Computed values

TaB2 (P6/mmm), Ca migration by the vacancy mechanism, on Ta's site, paired with a vacancy of Ta by RPBE on r2SCAN geometries (remark: the same calculation in r2SCAN missed its lab check) => activation energy for diffusion with a frozen-in vacancy concentration 6.19 eV
IrO2 (P4_2/mnm, No. 136), vacancy-mediated migration of Pt, on the Ir sublattice, in a pair with one Ir vacancy by optB86b-vdW on r2SCAN geometries (remark: the same calculation in r2SCAN missed its lab check; a structure wasn't relaxed in its final electronic state) => activation energy for diffusion with a frozen-in vacancy concentration 4.45 eV
V2AlC (P6_3/mmc, No. 194), vacancy-mediated migration of In, on the Al sublattice, in a pair with one Al vacancy by PBEsol on r2SCAN geometries (remark: the same calculation in r2SCAN missed its lab check) => activation energy for diffusion with a frozen-in vacancy concentration 0.61 eV
RhAl (Pm-3m, No. 221), vacancy-mediated migration of La, on the Al sublattice, in a pair with one Al vacancy by r²SCAN (remark: this method missed its lab check; an upper bound) => activation energy for diffusion with a frozen-in vacancy concentration 1.66 eV
IrAl (Pm-3m, No. 221), vacancy-mediated migration of K, on the Ir sublattice, in a pair with one Ir vacancy by r²SCAN (remark: this method missed its lab check; the ideal crystal is unstable in this method; an upper bound) => activation energy for diffusion with a frozen-in vacancy concentration 4.66 eV
Ta2AlC (P6_3/mmc, No. 194), vacancy-mediated migration of In, on the Al sublattice, in a pair with one Al vacancy by optB86b-vdW on r2SCAN geometries (remark: the same calculation in r2SCAN missed its lab check) => activation energy for diffusion with a frozen-in vacancy concentration 0.54 eV